First-principles data

diamond (Fd-3m) with As_C defects at a concentration of 5.5×10²¹ cm⁻³ (site fraction 3.12%), periodic dopants in the neutral charge state, lattice vectors of the r2SCAN-relaxed undoped host
functional: r2SCAN
remark: not checked against measurements
calculated shift in band-gap energy when only the dopants' lattice strain is included: -0.156 eV

GaAs (space group F-43m) doped with 6.9×10²⁰ cm⁻³ Tl occupying 3.12% of the Ga sublattice, periodic dopants in the neutral charge state, lattice vectors of the r2SCAN-relaxed undoped host
functional: r2SCAN
remark: not checked against measurements
calculated shift in band-gap energy when only the dopants' lattice strain is included: -0.075 eV

InP (space group F-43m) doped with 6.1×10²⁰ cm⁻³ Mn occupying 3.12% of the In sublattice, neutral impurity centers of point symmetry -43m, periodically repeated, lattice vectors from the r2SCAN+rVV10 pristine crystal
functional: r2SCAN
remark: not checked against measurements
calculated shift in band-gap energy when only the dopants' lattice strain is included: 0.035 eV